Task: estimate the PBEsol+DMFT result for a neutral vacancy on the O sublattice (site 1 of 3) in Fe2P2O7 in C2/m (33-atom host supercell).
Answer: largest long-lived d-shell local moment in the paramagnetic state 3.891 μB and max. instantaneous d moment 3.905 μB

Task: estimate the PBEsol+DMFT result for Ni substituting for Sn in Cu2ZnSnS4 in I-4 (1 in 5).
Answer: largest long-lived d-shell local moment in the paramagnetic state 0.383 μB and max. instantaneous d moment 1.016 μB

Task: estimate the PBEsol+DMFT result for the CoNiAs (010) surface in Pnma (t_film = 3.5 Å).
Answer: largest long-lived d-shell local moment in the paramagnetic state 0.987 μB, max. instantaneous d moment 1.627 μB and ratio of the quasiparticle effective mass to the band mass 2.739

Q: What does PBEsol+DMFT give for a neutral vacancy on the W sublattice (site 2 of 2) in VW2TaS8 in P3m1 (36-atom host supercell)?
A: The largest long-lived d-shell local moment in the paramagnetic state is 0.589 μB and the max. instantaneous d moment is 1.849 μB.

Task: estimate the PBEsol+DMFT result for CuF3 in P6322.
Answer: largest long-lived d-shell local moment in the paramagnetic state 1.789 μB and max. instantaneous d moment 1.838 μB

Task: estimate the PBEsol+DMFT result for Nb3B4 in C2/m.
Answer: largest long-lived d-shell local moment in the paramagnetic state 0.036 μB and max. instantaneous d moment 1.683 μB

Q: What does PBEsol+DMFT give for TiSiO4 in F-43m?
A: The largest long-lived d-shell local moment in the paramagnetic state is 0.000 μB and the max. instantaneous d moment is 1.203 μB.

Task: estimate the PBEsol+DMFT result for RuCo2GeSi2 in P4mm.
Answer: largest long-lived d-shell local moment in the paramagnetic state 0.297 μB, max. instantaneous d moment 1.410 μB and ratio of the quasiparticle effective mass to the band mass 1.389

Q: What does PBEsol+DMFT give for the VPd3 (0001) surface in P63/mmc (t_film = 6.6 Å)?
A: The largest long-lived d-shell local moment in the paramagnetic state is 2.134 μB and the max. instantaneous d moment is 2.703 μB.

Task: estimate the PBEsol+DMFT result for a neutral Hf vacancy in HfCo5 in F-43m (24-atom cell).
Answer: largest long-lived d-shell local moment in the paramagnetic state 1.509 μB and max. instantaneous d moment 1.848 μB

Task: estimate the PBEsol+DMFT result for Cu4Ni in I4/m.
Answer: largest long-lived d-shell local moment in the paramagnetic state 0.128 μB, max. instantaneous d moment 0.959 μB and ratio of the quasiparticle effective mass to the band mass 1.341

Task: estimate the PBEsol+DMFT result for a thin film exposing the (111) face of Cr2Pt6B (approximately 14 Å thick, indexed in the unit cell of the ordered structure).
Answer: largest long-lived d-shell local moment in the paramagnetic state 4.322 μB and max. instantaneous d moment 4.413 μB

Task: estimate the PBEsol+DMFT result for a Gd dopant on a W site in wolframite NiWO4 (1/4 substitution) (remark: not the ground state).
Answer: largest long-lived d-shell local moment in the paramagnetic state 1.770 μB and max. instantaneous d moment 1.841 μB

Task: estimate the PBEsol+DMFT result for a (110) film of HfTi2Se (about 10 Å thick (on the ordered crystal's own axes), with Mn for the outermost Ti).
Answer: largest long-lived d-shell local moment in the paramagnetic state 3.304 μB and max. instantaneous d moment 3.487 μB

Task: estimate the PBEsol+DMFT result for Mn2PtAl3 in P4/mmm.
Answer: largest long-lived d-shell local moment in the paramagnetic state 1.489 μB, max. instantaneous d moment 2.341 μB and ratio of the quasiparticle effective mass to the band mass 2.856

Task: estimate the PBEsol+DMFT result for a Ti dopant on a Cu site in 3R-LaCuO2 (1/8 substitution).
Answer: largest long-lived d-shell local moment in the paramagnetic state 1.036 μB and max. instantaneous d moment 1.425 μB